Calculated properties

compound  symmetry  system  theory  remark  result
first-formed intermediate of Si-Si bond scission in SiH(SiH₃)₂-SiH₃ (cluster model of silicon) by F⁻ in aqueous solution  -  3 further explicit waters, etchant at 1 mol/L, associative path; at this point: adduct  ωB97M-V/SMD//B3LYP-D4  -  Si-Si Wiberg bond order (bond to the leaving group) 0.97; intrinsic atomic orbital charge on the central Si 0.36 e; intrinsic atomic orbital charge on the leaving Si 0.34 e; Si-F Wiberg bond order (new bond) 0.27
a-InZnO (In:Zn = 1:2)  -  O atom (bonded to 1 In and 3 Zn; 3.09 Å from the defect) at an O vacancy (charge 0; the missing O was bonded to 2 In and 2 Zn; nearest metals Zn at 1.5 Å, Zn at 1.6 Å, In at 2.3 Å, In at 2.6 Å and Zn at 2.9 Å)  r2SCAN  not checked against measurements; a learned potential made the glass; with the core hole its sign may differ  initial-state O 1s binding-energy shift (relative to its element's mean in the defect-free film) 0.39 eV; initial-state O 1s binding-energy shift (relative to the same atom without the defect) 0.07 eV
Rh adatom on W(100)  -  -  r2SCAN+rVV10  this method missed its lab check on metal adatoms; the program warned about an electronic state; the slab's magnetism may be an artefact  adsorption energy from the free atom (negative if bound) -6.530 eV
thermal ALD of MoSi₂ by sequential MoCl₄ and then SiH₂I₂ exposures on Mo/Si-terminated tetragonal-phase MoSi₂(110)  -  doses: 10 Pa for 2 s then 100 Pa for 10 s, with 5 s purges  a mean-field microkinetic model on r2SCAN+rVV10//rev-vdW-DF2 (worse than guessing on published processes)  this model missed its lab check; some by-products' volatility is assumed; self-limited growth  net Mo growth per cycle (300 °C) 1.1 atoms/nm²; net Si growth per cycle (300 °C) 2.3 atoms/nm²
aqueous In-O scission with HF as the etching species (In(OH)₂(H₂O)-OIn(OH)₂(H₂O) cluster for In₂O₃)  -  1 M etchant, 3 more waters treated explicitly, bond from the metal to the incoming group forms first  ωB97M-V/SMD//B3LYP-D4  this method missed its lab check; the metal has fewer neighbors than in many solids, so may react far more easily than its film; the metal may hold too few waters; ωB97M-V's barriers on metals are below measured ones; forms with a further bridge, which can be much lower, were left out  gas-phase electronic part of the Gibbs energy barrier at 25 °C 47.5 kJ/mol; continuum solvation part of the Gibbs energy barrier at 25 °C -13.1 kJ/mol; zero-point part of the Gibbs energy barrier at 25 °C 0.7 kJ/mol; thermal enthalpy part of the Gibbs energy barrier at 25 °C -4.1 kJ/mol; entropic (-TΔS) part of the Gibbs energy barrier at 25 °C 7.4 kJ/mol
4H-SiC  P63mc  Mg on Si's site next to N on C's site, 4H polytype, charge +1, spin 1, on the hexagonal site of C and the quasi-cubic site of Si, about Cs symmetry, nucleus: C with 4 Si at 1.88 to 1.90 Å, 2.9 Å from the atom with the most spin, mean of 2 alike  r2SCAN on HSE06 geometries  in a test radical the isotropic part was over 25% off the all-electron value  isotropic ¹³C hyperfine coupling a 6.58 MHz; axial ¹³C hyperfine coupling b (A∥ = a + 2b) 3.21 MHz
CH3CH2SH on clean Ag(111)  -  0.87 intact molecules per nm²  r2SCAN+rVV10  -  deformation energy of the surface 0.02 eV; deformation energy of the adsorbate 0.03 eV; interaction energy of the deformed adsorbate and surface -0.77 eV; nonlocal dispersion term of the adsorption energy -0.33 eV
α-cristobalite SiO2(101) with 4.9 single silanols per nm²  -  band of the torsion of NH2 bonded to Hf (mixed with the bend of OH bonded to Hf and Si; one mode per cell) at the reacting site after the step O-HfBr3* + NH3 → O-HfBr2(NH2)* + HBr (earlier: HfBr4 binds at O-H and loses Br as HBr), 1.6 nm² cell  r2SCAN+rVV10  such values missed their lab check in r2SCAN+rVV10; the product may have lower forms; less sure, as it couples to atoms that were held  harmonic wavenumber 433 cm-1
freestanding (111)-oriented monoclinic Hf₀.₅Zr₀.₅O₂ (P21/c) thin film with a thickness of 6 cation layers  -  plane-by-plane Hf–Zr alternation, no passivation, Y_Hf ×2 and V_O ×1 per 49 Å², dopants in the outermost cation plane  r2SCAN+rVV10  this method missed its lab check  segregation energy from the film's middle (negative if favorable) -1.035 eV per Y
HfAl₂O₅ glass  -  one triplet O2 molecule, at one cell's bottleneck, in a ring of 6 Al, 1 Hf and 7 O atoms, centred 1.85 Å from the nearest atom of the undisturbed glass, closest contact O to O 2.13 Å, at the transition state  r2SCAN+rVV10  a learned potential made the glass; bonds of the glass change; the search can miss sites where the gas takes an electron or reacts; for the intact gas, which may also react with the glass; the gas is partly an ion, which semilocal DFT favours; some of the gas's spin passes to the glass; one of the path's saddles is unconfirmed, so the barrier may be too low; a lower path may be missing  Bader charge of the molecule -0.49 e; share of the free molecule's spin that stays on it 0.73; bond length in the molecule 1.286 Å; largest displacement of an atom of the glass 1.24 Å; strain energy of the glass 3.23 eV
bare Ir(111)  -  ordered monolayer of the phosphonic acid C10H6F17O3P (R-PO(OH)2 → RPO3H* + ½ H2, R = 1H,1H,2H,2H-perfluorodecyl)  r2SCAN+rVV10 on rev-vdW-DF2 geometries  this kind of calculation missed its lab check  packing density with the lowest energy per molecule (out of 2.24, 2.62 and 3.14) 3.14 molecules/nm²
SiH₂I₂ adsorbed on Ru/Si-terminated CsCl-type RuSi(110) precovered with 12.3 F per nm²  -  0.97 nm² of surface per periodic cell  optB88-vdW//rev-vdW-DF2  the same calculation in rev-vdW-DF2 missed its lab check on clean surfaces; the surface itself rearranges; the layer rearranges into a lower form than its reference; an adsorbed state may be short-lived; it may split as it lands; the layer has a lower arrangement that the search missed; may include a further rebuilding of the surface; it binds differently on the clean surface  change in adsorption energy from the clean surface (positive if weaker) 0.92 eV
Mg atom inserted into amorphous Ir₄₅Ta₅₅  -  starting positions at the largest voids, after relaxation, mean over sites  PBEsol on r2SCAN geometries  the same calculation in r2SCAN missed its lab check; a learned potential made the glass; single hops understate the barrier to diffusion  barrier of the easiest single hop 1.56 eV
HCl-covered Ge(111):H (one H atop each top-layer Ge atom, 2.4 adsorbed HCl per nm²)  -  removal of one surface atom as GeH3(g), simulation cell with a 1.25 nm² cross-section parallel to the surface  RPBE//r2SCAN+rVV10  not checked against measurements; a rebuilt layer, which a real surface needn't reach; an upper bound  removal energy (at the easiest site found, with any ligands taken from the surface) 2.30 eV
β-Si3N4(0001) with 6.0 F and 6.0 NH per nm²  -  band of the antisymmetric Si-N stretch of NH bonded to two Si (mixed with the bend of NH bonded to two Si; Si-F stretch of F bonded to Si; 9 modes per cell), cell covering 1.5 square nanometres  rev-vdW-DF2  such values missed their lab check in r2SCAN+rVV10  harmonic wavenumber (intensity-weighted mean) 940 cm-1
a-InZnO (In:Zn = 2:1)  -  O atom (bonded to 1 In and 3 Zn; to 2 In and 3 Zn without the defect; 3.71 Å from the defect) at interstitial H (charge -1; as H on metal; nearest metals In at 1.8 Å, Zn at 2.2 Å, Zn at 2.5 Å, In at 2.7 Å and In at 3.0 Å)  LAK on r2SCAN geometries  such values missed their lab check; a learned potential made the glass; usually not the lowest form at this charge; includes a lasting rearrangement of the glass  quadrupole coupling C_Q of ¹⁷O 1.59 MHz